{"formula": "single W adatom on hydroxylated monoclinic HfO2(-111), with 2.3 terminal OH and 2.3 bridging OH per nm²", "case": "before reaction with the surface", "xc": "r2SCAN+rVV10", "remark": "this method missed its lab check; rests on an intact structure that is metastable against reacting with the surface", "binding energy against the free atom (positive if bound) [eV]": 2.37}
{"formula": "single Fe adatom on the Si(111)–CH3 surface at full termination, one CH3 per top Si site", "case": "before reaction with the surface", "xc": "HSE06+D3(BJ)//r2SCAN+rVV10", "remark": "the same calculation in r2SCAN+rVV10 missed its lab check; may include a change of the surface itself; an atom lies within the surface", "binding energy against the free atom (positive if bound) [eV]": 2.11}